[revTPSS] Mg4RhPd2Ag in R-3m, no. 166, neutral vacant Pd site (VPd), 32-atom simulation cell, with respect to the elemental phases (remark: doubtful: it includes the strain energy of another functional's geometry): defect formation enthalpy ΔHf = 1.68 eV
[PET-MAD-S 1.6 (machine-learned potential)] Ta5B2Ge in Fmmm, no. 69, substitutional Zr on the Ta site (ZrTa) (4-fold site), site fraction 1/20: substitution energy = 0.90 eV
[DFT-r2SCAN] Ta4Mo in I4/mmm, no. 139: calculated VBM–CBM gap = 0.00 eV
[DFT-HSE06] MnIrCoAl in F-43m, (110) surface, 10.3 Å film: net spin moment = 1.34 μ_B/atom